At the r2SCAN+SOC level, Mg<sub>8</sub>Pt<sub>6</sub>Sc (10-11) [R-3, rhombohedral] (12.3 Å thick film) shows an average DOS within approximately ±0.2 eV of the Fermi level of 0.389 states/eV per atom.
At the HSEsol level, Ge<sub>2</sub>IrMo<sub>2</sub>Ni (001) [P-4m2, tetragonal] (18.9 Å thick film) shows an average DOS within approximately ±0.2 eV of the Fermi level of 0.376 states/eV per atom, a near-E<sub>F</sub> spin polarization of 13.11 % and a maximum atom-resolved spin moment of 1.069 μ_B.
According to r²SCAN, the (001) surface of Pt6Ni5Zn [Immm] (17.2 Å film) has an average DOS within approximately ±0.2 eV of the Fermi level of 0.911 states/eV per atom, a near-E<sub>F</sub> spin polarization of -64.66 % and a maximum atom-resolved spin moment of 1.096 μ_B.
According to HSE06, the (110) surface of Y3Ru2Ni [P4/mmm] (9.5 Å film) has an average DOS within approximately ±0.2 eV of the Fermi level of 0.590 states/eV per atom.
At the SG4 level, TiAs2-type HfSb<sub>2</sub> (010) (3.7 Å thick film) (remark: doubtful) shows an average DOS within approximately ±0.2 eV of the Fermi level of 1.021 states/eV per atom.
According to HISS, MnFeNiGa [F-43m] has an average DOS within approximately ±0.2 eV of the Fermi level of 0.579 states/eV per atom, a near-E<sub>F</sub> spin polarization of -56.21 % and a maximum atom-resolved spin moment of 3.871 μ_B.
At the BEEF-vdW level, Cu<sub>5</sub>GePd<sub>6</sub> (010) [Cmmm, orthorhombic] (12.6 Å thick film) shows an average DOS within approximately ±0.2 eV of the Fermi level of 0.302 states/eV per atom.
At the HISS level, Ni<sub>5</sub>Pd<sub>2</sub>Pt<sub>2</sub> (100) [C2/m, monoclinic] (10.4 Å thick film) shows an average DOS within approximately ±0.2 eV of the Fermi level of 0.244 states/eV per atom, a near-E<sub>F</sub> spin polarization of -3.09 % and a maximum atom-resolved spin moment of 1.388 μ_B.
According to r2SCAN+D3(BJ)+SOC, AlAuNb [P-6m2, hexagonal] has an average DOS within approximately ±0.2 eV of the Fermi level of 0.616 states/eV per atom and a ⟨v<sub>F</sub>⟩ of 2.799 10⁵ m/s.
According to r2SCAN+rVV10, NiRuSi (001) [Pnma, orthorhombic] (10.4 Å thick film) has an average DOS within approximately ±0.2 eV of the Fermi level of 0.882 states/eV per atom.
At the vdW-DF3-opt1 level, a (110)-oriented slab of GaN (about 8 Å thick, with indium in place of the outermost gallium) shows an average DOS within approximately ±0.2 eV of the Fermi level of 0.156 states/eV per atom.
According to HISS, Al<sub>4</sub>RhRu<sub>3</sub> [I4/mmm, tetragonal] has an average DOS within approximately ±0.2 eV of the Fermi level of 0.348 states/eV per atom.
At the optB88-vdW level, a (110)-oriented slab of AuCaInMg (ca. 12 Å thick, in the ordered crystal's own setting, outermost In sites occupied by Cd) (remark: doubtful) shows an average DOS within approximately ±0.2 eV of the Fermi level of 0.582 states/eV per atom.
At the r²SCAN level, Co<sub>3</sub>Ni<sub>3</sub>Pd<sub>2</sub> (11-20) [R3m, rhombohedral] (6.4 Å thick film) shows an average DOS within approximately ±0.2 eV of the Fermi level of 0.844 states/eV per atom, a near-E<sub>F</sub> spin polarization of -63.39 % and a maximum atom-resolved spin moment of 2.141 μ_B.
At the LDA level, NbPtSi (001) [Pnma, orthorhombic] (11.0 Å thick film) shows an average DOS within approximately ±0.2 eV of the Fermi level of 0.679 states/eV per atom.
At the r2SCAN+SOC level, CGa<sub>2</sub>V<sub>6</sub> (101) [I4/mmm, tetragonal] (17.6 Å thick film) shows an average DOS within approximately ±0.2 eV of the Fermi level of 0.771 states/eV per atom.
At the HSEsol level, Nb<sub>2</sub>Ta<sub>6</sub>Ti (10-10) [P-3m1, trigonal] (8.0 Å thick film) shows an average DOS within approximately ±0.2 eV of the Fermi level of 1.052 states/eV per atom.
According to LDA, the (100) surface of Ti2Ni2Ga [P4/mbm] (10.0 Å film) has an average DOS within approximately ±0.2 eV of the Fermi level of 1.073 states/eV per atom.
According to PBEsol, GaMn<sub>2</sub>W (110) [P4/mmm, tetragonal] (8.4 Å thick film) has an average DOS within approximately ±0.2 eV of the Fermi level of 0.796 states/eV per atom, a near-E<sub>F</sub> spin polarization of -31.88 % and a maximum atom-resolved spin moment of 1.836 μ_B.
At the LDA level, an isolated sheet of F<sub>4</sub>Nb [I4/mmm, tetragonal] (N = 3 layers) (remark: doubtful: the average over energy may be far from the value at the Fermi level itself, and can even change the other way) shows an average DOS within approximately ±0.2 eV of the Fermi level of 0.660 states/eV per atom.
At the PBEsol level, the (001) surface of Ti2Sn [I4/mmm] (13.5 Å film) shows an average DOS within approximately ±0.2 eV of the Fermi level of 1.889 states/eV per atom.
According to HISS, PS<sub>2</sub>Sc<sub>4</sub>Si (100) [I-4m2, tetragonal] (5.2 Å thick film) (remark: doubtful) has an average DOS within approximately ±0.2 eV of the Fermi level of 0.339 states/eV per atom.
At the LDA level, Ir<sub>2</sub>PdTi<sub>3</sub> (110) [P4/mmm, tetragonal] (8.1 Å thick film) shows an average DOS within approximately ±0.2 eV of the Fermi level of 1.018 states/eV per atom.
At the optPBE-vdW level, delta-Al<sub>3</sub>Pd<sub>2</sub> (11-20) (6.3 Å thick film) (remark: doubtful: the k-mesh, or the interpolation on it, may be too coarse) shows an average DOS within approximately ±0.2 eV of the Fermi level of 0.491 states/eV per atom.